Calculated properties

- rock salt ruthenium monohydride, (110) surface, 8.4-Å-thick slab: r2SCAN+SOC electron work function 4.27 eV
- TiNb<sub>3</sub>Ga<sub>2</sub> (Cmmm), (100) surface, 10.7-Å-thick slab: DFT (PBEsol) calculated E<sub>gap</sub> 0.00 eV
- Sc<sub>6</sub>Sn<sub>2</sub>N (Fm-3m), (111) surface, 20.5-Å-thick slab: HSE12 electron work function 3.87 eV
- Cs<sub>4</sub>CdFeF<sub>8</sub> (Cmmm): hybrid DFT (HSE06) mass density 4.868 g cm⁻³, mean nearest-neighbour (NN) spacing 2.392 Å, a-axis length 6.292 Å, b 14.68 Å, c-axis length 6.293 Å, average distance d<sub>avg</sub> from Cd to the 6 nearest atoms 2.253 Å
- Ba<sub>2</sub>LaTaO<sub>6</sub> (C2/m), Pb atom occupying a Ta lattice site, 1 out of 4: hybrid DFT (HSE06) (remark: doubtful: it includes the strain energy of another functional's geometry) substitutional energy 10.47 eV
- La<sub>4</sub>PtSeTeS (Imma): AM05 density of states within about 0.4 eV of the Fermi energy 0.692 states/eV per atom
- Ta<sub>3</sub>W<sub>5</sub>C<sub>3</sub>N<sub>5</sub> (Pm), neutral C vacancy defect (next to 3 Ta and 2 W), 32-atom supercell: DFT (r2SCAN) density of states within about 0.4 eV of the Fermi energy 0.364 states/eV per atom
- MnPt4Co5 (P4/m): DFT (r2SCAN) (remark: doubtful: it includes the strain energy of another functional's geometry) formation enthalpy -0.13 eV per atom
- MoRu6, (001) film, about 12 Å thick ({210} on the underlying cubic axes): N12 electron work function 3.98 eV
- CaZnSn (P6<sub>3</sub>mc): hybrid DFT (HSE06) density of states within about 0.4 eV of the Fermi energy 0.081 states/eV per atom
- La<sub>9</sub>ScSn<sub>2</sub> (P4/mmm), Al atom occupying a Sn lattice site, 1 out of 4: hybrid DFT (HSE06) density of states within about 0.4 eV of the Fermi energy 1.052 states/eV per atom
- AgSbS (Pnma), (100) surface, 12.3-Å-thick slab: hybrid DFT (HSE06) calculated minimum direct band gap 1.399 eV
- TaW<sub>4</sub>Mo<sub>3</sub> (Pmmm), Cr atom occupying a Mo lattice site (site 1 of 2), 1 out of 12: r2SCAN+rVV10 substitutional energy 0.65 eV
- RuTlF<sub>6</sub> (R-3m): SCAN+rVV10 hole effective mass m<sub>h</sub>* harmonically averaged over directions 2.867 mₑ, maximum spin magnetic moment on a single atom 2.146 Bohr magnetons
- Na3ScF6 (P21/c), (001) surface, 12.2 Å film: DFT (PBEsol) IP 7.50 eV
- Pb<sub>3</sub>P<sub>2</sub>Se<sub>6</sub> (P-3): PET-OMAD-S (machine-learned potential) Hill-averaged shear modulus G<sub>H</sub> 9.29 GPa, Hill Young's modulus E<sub>H</sub> 25.56 GPa, second-order elastic constant C<sub>11</sub> 43.69 GPa, second-order elastic constant C<sub>12</sub> 30.61 GPa, second-order elastic constant C<sub>13</sub> 25.22 GPa, second-order elastic constant C<sub>33</sub> 59.76 GPa
- Pd4BiAs3 (Imm2), (010) surface, 12.0 Å film: hybrid DFT (HSE06) electron work function 5.14 eV
- ZrSnS<sub>4</sub>, nanosheet: DFT (r2SCAN) mean nearest-neighbour (NN) spacing 2.560 Å, thickness between the outermost atoms 2.904 Å, a-axis length 3.670 Å, b 6.446 Å, average distance d<sub>avg</sub> from S to the 3 nearest atoms 2.581 Å
- IrNiSi (P4/nmm), (001) surface, 11.9 Å film: DFT (r2SCAN) density of states within about 0.2 eV of the Fermi energy 0.815 states/eV per atom
- SrZnBiSb (I4/mmm), (100) surface, 11.2-Å-thick slab: DFT (PBEsol) calculated E<sub>gap</sub> 0.00 eV
- Cd4FeOSe4 (I-4), (100) surface, 4.5 Å film: LDA+SOC (remark: doubtful: it includes the strain energy of another functional's geometry) surface formation energy 0.60 J/m²
- Ba<sub>2</sub>SrFe<sub>2</sub>PbO<sub>9</sub> (P-3m1): LAK (remark: doubtful: it includes the strain energy of another functional's geometry) mixing enthalpy with respect to P-3m1 Ba<sub>3</sub>Fe<sub>2</sub>PbO<sub>9</sub> and P-3m1 Sr<sub>3</sub>Fe<sub>2</sub>PbO<sub>9</sub> -1.370 meV/atom
- Al5P4Sb (Cm), (010) surface, 7.9 Å film: DFT (PBEsol) E<sub>vac</sub> − E<sub>CBM</sub> 4.42 eV
- ScAu<sub>8</sub>Ag<sub>2</sub> (C2/m), (100) surface, 21.4-Å-thick slab: hybrid DFT (HSE06) (remark: doubtful: it includes the strain energy of another functional's geometry) surface formation energy 0.96 J/m²
- Ga3Al2B10P15 (P1), close pair: DFT (r2SCAN) (remark: doubtful: the reference from which the result counts may be unsound) defect–defect interaction energy (negative if attractive) 0.138 eV
- Ca<sub>6</sub>Zn<sub>5</sub>Ga (Cmmm): vdW-DF (remark: doubtful: it includes the strain energy of another functional's geometry) formation enthalpy -0.34 eV per atom
- Nb<sub>4</sub>Pt (Fmmm), (100) surface, 5.2-Å-thick slab: r2SCAN+SOC electron work function 3.89 eV
- BaCu<sub>3</sub>O<sub>4</sub> (Cmmm), Bi atom occupying a Cu lattice site (site 2 of 2), 1 out of 12: hybrid DFT (HSE06) (remark: doubtful) cell spin magnetic moment 4 Bohr magnetons, maximum spin magnetic moment on a single atom 0.642 Bohr magnetons
- W<sub>3</sub>Se<sub>3</sub>S<sub>2</sub>Te (Cm): vdW-DF3-opt2 (remark: doubtful: it includes the strain energy of another functional's geometry) mixing enthalpy with respect to Cm W<sub>3</sub>S<sub>5</sub>Te and Cm W<sub>3</sub>Se<sub>5</sub>Te 5.659 meV/atom
- HfMoO<sub>4</sub> (I4<sub>1</sub>/amd), (110) surface, 5.3-Å-thick slab: N12 magnetic moment per atom 0.33 Bohr magnetons per atom
- Pt<sub>3</sub>Cu<sub>4</sub>Al (R3m): TASK density of states within about 0.4 eV of the Fermi energy 0.483 states/eV per atom
- Pd5Ni (P4/mmm): PET-OMat-S (machine-learned potential) bulk modulus B 164 GPa